{"formula": "H/Si(100)-(2×1) with H-Si-Si-H dimers", "case": "etch step Br2(g) → Br (held as an anion, near the surface but with no covalent bond to it) + Br (on a further Si and a further Si), with the surface's Si-Si parted (the first reaction of Br2 near the Si-Si back bond of (*Si)2(*SiH)SiBr), periodic slab with a lateral area of 1.18 nm²", "xc": "rev-vdW-DF2//r2SCAN+rVV10", "remark": "not checked against measurements", "E_ads of the reactant (negative if bound) [eV]": -0.42, "E_rxn (product minus isolated reactants) [eV]": -0.12}
{"formula": "amorphous Ga-Zn oxide (Ga:Zn = 5:1)", "case": "Ga atom (bonded to 4 O; 2.74 Å from the defect) at an O vacancy (charge +2; the missing O was bonded to 3 Ga; nearest metals Ga at 2.1 Å, Ga at 2.6 Å, Ga at 2.7 Å, Ga at 2.9 Å and Ga at 3.8 Å)", "xc": "HSE06 on r2SCAN geometries", "remark": "such values missed their lab check; a learned potential made the glass; includes a lasting rearrangement of the glass", "⁷¹Ga quadrupole coupling C_Q (eQV_zz/h) [MHz]": 9.1}
{"formula": "the reaction Ru(Me-amd)2(CO)2* → Ru(CH3NC(CH3)NCH2)(Me-amd)(CO)2* + H* on Ru(0001) precovered with 12.6 Si per nm²", "case": "1.59 nm² cell, Me-amd: N,N'-dimethylacetamidinate", "xc": "harmonic transition-state theory on RPBE//rev-vdW-DF2", "remark": "the surface itself rearranges; an adsorbed state may be short-lived; the layer has a lower arrangement that the search missed; the search may have missed a lower arrangement of the layer; the reactant is unbound in this method, so this means little", "log10(kf/s⁻¹) at 200 °C": 8.8, "log10(kf/s⁻¹) at 300 °C": 9.3, "log10(kf/s⁻¹) at 400 °C": 9.7}
{"formula": "Pca2₁ Hf₀.₅Zr₀.₅O₂ with Sr on 3.12% and W on 3.12% of the cation sites", "case": "stress-free, single Hf₁₅Zr₁₅SrWO₆₄ special quasirandom structure, collective polarization reversal through the nonpolar tetragonal intermediate", "xc": "r2SCAN", "remark": "not checked against measurements", "energy of the switched state referenced to the as-built state, dopants staying on the same sites [meV per formula unit]": -5.1, "spontaneous polarization Ps (half the switched charge along c) [μC/cm²]": 49.9}
{"formula": "an N vacancy with added 2 H near the interface of Al2SiO5 on GaN(0001)", "case": "1.5 Å into the GaN from interface 1, the Ga face, (0001), of GaN against Al2SiO5", "xc": "HISS", "remark": "one site in one model; the defect moves or rebonds away from this site; includes a wider rearrangement of the stack; the passivant doesn't stay bonded at the defect; an unsure charge correction; not checked against measurements", "binding energy relative to 2 free H atoms (positive if bound), Fermi level at the VBM of GaN [eV]": 7.15}
{"formula": "hydroxylated β-Ga₂O₃(010) slab carrying 5.8 bridging and 5.8 terminal OH groups per square nanometer", "case": "band of the antisymmetric Ga-O stretch of OH bonded to two Ga (mixed with the Ga-O stretch of OH bonded to Ga; 8 modes per cell), lateral cell size 1.4 nm²", "xc": "rev-vdW-DF2", "remark": "not checked against measurements; less sure, as it couples to atoms that were held", "IIR per cell (E ⊥ surface) [km/mol]": 11}
{"formula": "monoclinic (P21/c) Hf0.25Zr0.75O2 with Y on 12.5% of the cation sites and compensating vacancies on 3.12% of the O sites", "case": "stress-free, one quasi-random Zr21Hf7Y4O62 cell", "xc": "r2SCAN", "remark": "not checked against measurements; a more distorted form of the stress-free polar phase is lower", "energy difference from the polar Pca2_1 phase, E − E(Pca2_1) [meV per formula unit]": -47.4}
{"formula": "monolayer of SiTe isostructural with SnS", "case": "3×1 supercell search minimum, cell fixed to the polar form, space group P1", "xc": "r2SCAN+rVV10", "remark": "not checked against measurements; only roughly relaxed, and may have returned to the polar or another known form", "magnitude of the electrostatic potential step across it [V]": 0.18, "vertical distance between the topmost and bottommost atoms [angstrom]": 4.56}
{"formula": "2H-phase MoSe₂ (P63/mmc) with 4.17% Re-for-Mo substitution (dopant concentration 6.7×10²⁰ cm⁻³)", "case": "non-SOC calculation, bulk layered phase, ordered array of charge-neutral dopants, undoped lattice constants from r2SCAN+rVV10", "xc": "r2SCAN on r2SCAN+rVV10 geometries", "remark": "not checked against measurements", "shift of the valence band maximum on doping, referenced to the host atomic cores [eV]": -0.035, "retained spectral weight at the valence band maximum (VBM) [%]": 99, "VBM weight on Re [%]": 2.2}
{"formula": "α-cristobalite SiO₂(101) surface with 4.9 single silanol groups per nm²", "case": "band of the bend of OH bonded to Si (mixed with the Si-O stretch of OH bonded to Si; motion of the slab's own bonds; one mode per cell) at the reacting site before the step O-MoCl4* + H2S → O-MoCl3(SH)* + HCl (earlier: MoCl5 binds at O-H and loses Cl as HCl), lateral cell size 1.6 nm²", "xc": "rev-vdW-DF2", "remark": "such values missed their lab check in r2SCAN+rVV10", "wave number (harmonic) [cm^-1]": 967}
{"formula": "Pt on Si's site with added H near the interface of SiO2 on Si(001)", "case": "3.6 Å into the Si from interface 1", "xc": "HSE06", "remark": "one site in one model; not checked against measurements", "defect passivation energy with chemical potentials set by H₂ molecules (Fermi energy at Si midgap, negative if exothermic) [eV]": 0.00}
{"formula": "H₂O₂-mediated oxidation of the Si-Si bond of SiF₃-SiF₃ (cluster model for Si) in water", "case": "1 M etchant, +3 explicit H2O, multi-step oxidation", "xc": "B3LYP-D4/C-PCM", "remark": "this method missed its lab check", "ΔG at 25 °C from the lower to the upper of the two points defining the ωB97M-V barrier [kJ/mol]": 10.1}
{"formula": "amorphous In-Ga oxide (In:Ga = 2:1)", "case": "Ga atom (bonded to 4 O at 1.82 to 1.86 Å), defect-free, quenched sample 8", "xc": "HSE06 on r2SCAN geometries", "remark": "such values missed their lab check; a learned potential made the glass", "⁷¹Ga quadrupole coupling C_Q (eQV_zz/h) [MHz]": 16.5}
{"formula": "diffusion of phosphorus in bulk iridium", "xc": "RPBE", "remark": "the same calculation in r2SCAN missed its lab check", "energy difference between substitutional P and the most stable state of P there [eV]": 0.00, "E(P_Ir + V_Ir pair) − E(most stable P state there) [eV]": 0.66}
{"formula": "clean W(110) surface", "case": "C atom (in CH3; bonded to 3 H, and to 3 W of the surface) of the adsorbed product of the step InMe3 → InMe2* + Me*, adsorption density 0.88 nm⁻²", "xc": "PBEsol ΔSCF on r2SCAN+rVV10 geometries", "remark": "not checked against measurements; the product may have lower forms", "EB(C 1s) + Φ(adsorbate-free surface) − EB(C 1s, C bonded to 3 H and In in gas-phase InMe3) [eV]": 0.00}
{"formula": "hexagonal GaN", "case": "pair made of a P atom occupying a N lattice site and a F atom occupying a N lattice site (PN–FN), charge +2, Cs symmetry, local vibrational mode: the 3rd highest of 4, in a phonon gap", "xc": "HSE06 at r2SCAN's lattice", "remark": "its lab check passed, but had no case like this", "ω_harm (72-site cell, 1 k-point) [cm^-1]": 457}
{"formula": "dissociation of adsorbed N₂O into NO* and N* on Rh(111) bearing 1.3 hexafluoroacetylacetonate per nm²", "case": "1.57 nm² cell, hfac: hexafluoroacetylacetonate", "xc": "harmonic transition-state theory on RPBE//rev-vdW-DF2", "log10 of the reverse reaction rate per site in s⁻¹ at unit coverages and 300 °C": -5.7, "log10 of the reactive sticking probability at 300 °C, assuming no blocking by the layer": -10.6}
{"formula": "HfN(100) surface carrying 29.4 adsorbed fluorine atoms per nm², with no adsorbates beforehand", "case": "lateral cell area of 0.81 nm²", "xc": "r2SCAN+rVV10", "remark": "a rebuilt layer, which a real surface needn't reach; the slab may be too thin", "electron work function [eV]": 6.98, "ΔWF vs. unmodified surface [eV]": 4.53}
{"formula": "diffusion of the pair of substitutional Mg and a vacancy on Al sites along the coincidence interface of Al3Sc(111) with O-terminated α-quartz SiO2(0001)", "case": "commensurate 3:4 interface supercell, rotated 30°, SiO₂ strained 1.7%/1.7%", "xc": "PBEsol", "remark": "the same calculation in r2SCAN missed its lab check; an idealized interface; a lower structure may exist", "barrier height for diffusive migration along [10-1] [eV]": 2.72, "barrier height for diffusive migration along [-12-1] [eV]": 2.72, "excess migration barrier over bulk for the easiest direction [eV]": 1.70, "migration barrier in the easiest direction minus the bulk's, plus the segregation energy [eV]": -1.32}
{"formula": "anatase TiO₂", "case": "Cr atom occupying a Ti lattice site (CrTi), charge +2, spin 1, about Cs symmetry, nucleus: Ti with 6 O at 1.86 to 2.02 Å, 3.0 Å from the atom with the most spin, mean of 2 alike", "xc": "HSE06", "remark": "a lower, rearranged state exists; the ground state is unsure", "Voronoi spin population of the atom [electrons]": 0.006, "l = 0 projected spin population in the atom's PAW sphere [electrons]": 0.002, "net p-electron spin within the atom's projector augmented-wave sphere [electrons]": 0.002, "atomic d spin population ρd (PAW sphere) [electrons]": 0.004}
{"formula": "bare MgO(100) surface", "case": "one impact of a neutral 35 eV Ar atom, incident along the normal, aimed at a point 0.1 Å from the highest Mg atom, on a line that passes 0.10 Å from Mg at the top and 0.09 Å from O 2.1 Å below the top, slab at 0 K", "xc": "r2SCAN molecular dynamics", "remark": "the total energy wasn't well conserved; one trajectory, not a mean", "peak recoil kinetic energy of any single Mg atom in the slab [eV]": 19.70, "peak recoil kinetic energy of any single O atom in the slab [eV]": 16.50}
{"formula": "interstitial O near the amorphous Al₂O₃/β-Ga₂O₃(-201) interface", "case": "4.2 Å into the β-Ga2O3 from interface 1, bonded to 2 O at charge +2, bonded to 3 Ga at charge -2", "xc": "TASK", "remark": "one site in one model; a metastable level in HSE06; the same calculation in HSE06 missed its lab check", "ε(0/-1) above the β-Ga₂O₃ valence band maximum [eV]": 2.46}
{"formula": "gaseous Hf(OMe)4(SMe2)", "case": "name: (dimethyl sulfide)tetramethoxohafnium", "xc": "r2SCAN-D4//ωB97X-D3(BJ)", "remark": "not checked against measurements", "vertical ionization potential [eV]": 7.99, "IP_ad [eV]": 7.61, "adiabatic EA (anion relaxes to weakly associated fragments) [eV]": 0.28, "negative-ion vertical detachment energy (ion made up of loosely held fragments) [eV]": 3.50}
{"formula": "amorphous ternary oxide containing indium and gallium in a mole ratio of 1 to 1", "case": "O atom (bonded to 2 In and 1 Ga; 3.34 Å from the defect) (the lower in coupling of 2 such) at an O vacancy with one H 3.4 Å away (charge -1; as H on metal; the missing O was bonded to 3 In and 1 Ga; the metals nearest to the vacant site are In at 1.5 Å, In at 2.0 Å, Ga at 2.2 Å, In at 3.3 Å and Ga at 3.6 Å)", "xc": "HSE06 on r2SCAN geometries", "remark": "such values missed their lab check; a learned potential made the glass; metals trap two of the electrons, and in HSE06 such forms are almost never as stable as charge +1", "¹⁷O QCC (C_Q) [MHz]": -4.61}
{"formula": "N-doped amorphous In-Zn-O (one N_O, In:Zn = 1:2)", "xc": "HSE06", "remark": "a learned potential made the glass; not checked against measurements, and a related check on crystals missed; a single hole may be bound too weakly", "standard deviation over sites of the effective correlation energy U [eV]": 0.60}
{"formula": "antipolar o-HfO₂ (Pbca) with 6.25% of cation sites occupied by Al and 6.25% by Ta", "case": "lattice-matched to the polar phase's (001) plane under 0% biaxial strain, own minimum-energy orientation, cation disorder from a single Hf₂₈Al₂Ta₂O₆₄ SQS", "xc": "LDA", "remark": "not checked against measurements", "calculated energy band gap (counting any defect levels) [eV]": 3.7}
{"formula": "m-ZrO₂ (001) slab in vacuum (P21/c, 6 cation layers)", "case": "2×1 surface cell, unpassivated surfaces, 2 Lu_Zr and 1 V_O per 54 Å² supercell, dopants in the first (outermost) cation layer", "xc": "r2SCAN+rVV10", "remark": "not checked against measurements; the k-mesh can miss a band edge; 4f levels left out", "dopant-side surface ionization potential [eV]": 6.87, "ionization energy at the surface far from the dopants [eV]": 7.75, "depth of the conduction band minimum below the vacuum level of the face near the dopants [eV]": 2.95, "EEA at the face opposite the dopant side [eV]": 3.83, "calculated energy band gap (counting any surface states) [eV]": 3.9}
{"formula": "cubic Y₂O₃", "case": "Ca atom occupying an Y lattice site (CaY), charge 0, spin 1/2, on the Y site with 6 O at a mean 2.28 Å, about C1 symmetry, nucleus: Y with 6 O at 2.17 to 2.53 Å, 2.53 Å from the atom with the most spin", "xc": "HSE06", "remark": "a lower, rearranged state exists; the isotropic part lacks core polarization", "⁸⁹Y hyperfine A-tensor eigenvalue of smallest magnitude [MHz]": 4.45, "⁸⁹Y principal hyperfine coupling constant (intermediate in magnitude) [MHz]": 10.3, "⁸⁹Y HFC principal value (largest in magnitude) [MHz]": 10.5}
{"formula": "RuSi", "sg": "Pm-3m, #221", "case": "isolated [110] nanowire with a diameter of 0.96 nm, made, 24 atoms per unit cell, composition Ru₁₂Si₁₂", "xc": "r2SCAN", "density of states at the Fermi level [states/(eV atom)]": 0.326}
{"formula": "clean (111)A surface of GaAs with 2×2 reconstruction", "case": "reaction Zn(CH3)2(g) → ZnCH3* + CH3* (dissociative adsorption; ZnCH3 goes to the As atom and CH3 to the Ga atom) at two bonded surface atoms (bare Ga and bare As), 1.66 nm² slab cell", "xc": "ωB97M-V//r2SCAN+rVV10", "remark": "r2SCAN+rVV10 missed its lab check on barriers; a lower path may exist", "activation barrier from the adsorbed state [eV]": 0.27, "saddle-point energy relative to the separated reactants [eV]": -0.26, "activation energy for the back reaction [eV]": 1.34, "energetic span δE, max(Ej − Ei) with state j after state i [eV]": 0.27}
{"formula": "aqueous reaction Si(NH₂)₃-NH₂ + F⁻ (Si–N cleavage, SiN_x cluster model)", "case": "with 4 extra explicit water molecules and 1 M etchant, via an associative route", "xc": "ωB97M-V/C-PCM//B3LYP-D4", "remark": "this method missed its lab check", "free energy of the third transition state (Si-N bond breaking) with respect to the isolated reactants at 25 °C [kJ/mol]": 58.1, "G_rel of the product complex (25 °C, reference: infinitely separated reactants) [kJ/mol]": -4.5}
{"formula": "magnesium-doped Hf₀.₅Zr₀.₅O₂ in the polar Pca2_1 phase, Mg on 6.25% of cation sites with compensating V_O on 3.12% of O sites", "case": "(111) film, +2% biaxial strain, one Hf₁₅Zr₁₅Mg₂O₆₂ SQS, lowest-barrier unconstrained switching path found, 32 f.u.", "xc": "r2SCAN+rVV10", "remark": "not checked against measurements", "polarization switching barrier [meV per formula unit]": 13.6}